Calculated properties

## O-site vacancy in a low-density amorphous InGaZnO4 model (5.24 g/cm³), O-In3Zn1 sites, averaged
r²SCAN results
remark: a learned potential made the glass; not checked against measurements
relative site energy versus the average O site (q = +2): -0.31 eV